Calculated properties

crystal, symmetry, case, method, result
Cu2ZnMnIn2O6, Pm, start: HSE06, DFT (HSE06), bandgap of the HSE06 calculation used as input to G0W0 1.75 eV
KNb2Fe4P4, I4/mmm, -, r²SCAN, ρ 5.50 g/cm^3; E_compound − E_competing phases 60 meV/atom; atomization energy per atom 4.76 eV per atom; density of states at the Fermi energy 0.33 per eV per atom